Simulation summary

Task: estimate the r2SCAN+U result for Mn2V3O8 in C2/m.
Answer: B0 149 GPa

Task: estimate the DFT-HSE06 result for Lu2V2O7 in C2/m.
Answer: mean atomic volume 13.8 Å3/atom

Task: estimate the DFT-r2SCAN result for the (101) facet of D022-TiGa₃ in #139.
Answer: surface energy σ 1.39 J/m^2

Q: What does DFT-r2SCAN give for Al3 Ni2 Pt1 in #123?
A: The ΔHf is -0.77 eV per atom.